{"formula": "M-phase (P21/c) ZrO2 (001) film with 6 layers of metal ions and vacuum on both sides", "case": "2x1 cell, bare film, Ge-doped at 1 Zr sites, cell area 54 Å², dopants at the surface cation sites", "xc": "one-shot HSE06 on r2SCAN+rVV10 orbitals and geometries", "remark": "the same calculation in r2SCAN+rVV10 missed its lab check; the doped film is only metastable with the dopants in the middle", "segregation energy from the film's middle (negative if favorable) [eV per Ge]": -1.322}
{"formula": "PdAl", "sg": "P2_13, no. 198", "case": "V_Al-N_i", "xc": "PBEsol + defect scattering theory", "remark": "not checked against measurements; another form may be the real one", "residual resistivity in the dilute limit [μΩ cm per at.%]": 56.7}